Au$_2$Yb [I4/mmm, tetragonal], Ta-on-Yb substitution (TaYb), 1 in every 9 substituted by MACE-MPA-0 (machine-learned potential) → substitution energy 3.02 eV
ZrSn3S4Se4 [Cm], In substituting for Sn (next to 2 S and 4 Se), 1 in 6 by r2SCAN+rVV10 (remark: doubtful: it includes the strain energy of another functional's geometry) → substitution energy 0.25 eV
HgCu$_2$SiS$_4$ [Pmn2$_1$, orthorhombic], Mo-on-Si substitution (MoSi), 1 in every 4 substituted by r2SCAN+D3(BJ)-ATM → substitution energy 1.20 eV
CaLaPd5P2 [P4/mmm], Hf substituting for Ca, 1 in 4 by r2SCAN+SOC (remark: doubtful: it includes the strain energy of another functional's geometry) → substitution energy -0.32 eV
β-GaS [P6$_3$/mmc, hexagonal], Si-on-Ga substitution (SiGa), 1 in every 16 substituted by r2SCAN+D3(BJ) → substitution energy 2.00 eV
4H hexagonal Ag, substitutional Li (LiAg) (site 2 of 2), 1 in every 36 substituted by r²SCAN → substitution energy -0.47 eV
CdBeMg$_2$S$_4$ [R3m, rhombohedral], In-on-Cd substitution (InCd) (site 1 of 2), 1 in every 6 substituted by optB86b-vdW (remark: doubtful: it includes the strain energy of another functional's geometry) → substitution energy 1.18 eV
6H-FeBaO$_3$, Rh-on-Fe substitution (RhFe) (site 1 of 2), 1 in every 6 substituted by mBEEF (remark: doubtful: it includes the strain energy of another functional's geometry) → substitution energy 2.28 eV
Cu$_4$Hf$_3$Si$_2$ [P$\bar{6}$2m, hexagonal], Ni-on-Cu substitution (NiCu) (12-fold site), 1 in every 12 substituted by vdW-DF2 (remark: doubtful: it includes the strain energy of another functional's geometry) → substitution energy -0.58 eV
Ru$_2$O$_5$ [C2/c, monoclinic], P-on-O substitution (PO) (site 2 of 3), 1 in every 20 substituted by BLYP (remark: doubtful: it includes the strain energy of another functional's geometry) → substitution energy 0.19 eV
Y5Si3 [P63/mcm], Zr substituting for Y (8-fold site), 1 in 20 by HSE06 (remark: doubtful: it includes the strain energy of another functional's geometry) → substitution energy 0.32 eV
Nb5Ir4Zn [P4/mmm], Sc substituting for Nb (site 2 of 3), 1 in 20 by PBEsol → substitution energy 0.01 eV
Ga4Al2N3P3 [P2], Sn substituting for P (next to 4 Ga), 1 in 6 by r²SCAN → substitution energy 3.25 eV
Al$_2$CuIr [Cmme, orthorhombic], Pb-on-Ir substitution (PbIr), 1 in every 8 substituted by PBEsol (remark: doubtful: two programs disagree under PBEsol) → substitution energy 6.41 eV
Al$_3$Sc$_4$N$_7$ [Cm, monoclinic], C-on-N substitution (CN) (site 4 of 7), 1 in every 21 substituted by HSE06 → substitution energy 4.67 eV
Pt$_3$Zr$_5$ [P6$_3$/mcm, hexagonal], Hf-on-Zr substitution (HfZr) (8-fold site), 1 in every 20 substituted by PET-MAD-S 1.6 (machine-learned potential) → substitution energy -0.04 eV
Mg2Cd2ZnS5 [Cm], Cu substituting for Zn, 1 in 5 by MACE-MPA-0+D3(BJ) (machine-learned potential) → substitution energy 1.48 eV
SnCu$_2$MgTe$_4$ [I$\bar{4}$2m, tetragonal], Pb-on-Sn substitution (PbSn), 1 in every 4 substituted by r2SCAN+rVV10 → substitution energy 0.40 eV
Mg3V2O8 [Cmce], Cu substituting for V, 1 in 4 by SCAN (remark: doubtful: it includes the strain energy of another functional's geometry) → substitution energy 10.70 eV
BiAgLa$_2$ [P4/mmm, tetragonal], Cd-on-Ag substitution (CdAg), 1 in every 8 substituted by PBEsol → substitution energy -0.20 eV
double perovskite TaAlSr$_2$O$_6$, Se-on-Ta substitution (SeTa), 1 in every 4 substituted by HSE06 (remark: doubtful: it includes the strain energy of another functional's geometry) → substitution energy 10.66 eV
La6Rh2CoPt [R3], Pd substituting for Rh (next to 1 Co and 6 La), 1 in 8 by PBEsol → substitution energy 0.08 eV
ordered Hf$_{1.5}$Zr$_{0.5}$N [C2/m, monoclinic], C-on-N substitution (CN) (next to 4 Hf and 2 Zr), 1 in every 12 substituted by SevenNet-0 (machine-learned potential) → substitution energy 1.49 eV
β-PbO$_2$ [P4$_2$/mnm, tetragonal], S-on-O substitution (SO), 1 in every 16 substituted by WC (remark: doubtful: it includes the strain energy of another functional's geometry) → substitution energy 1.85 eV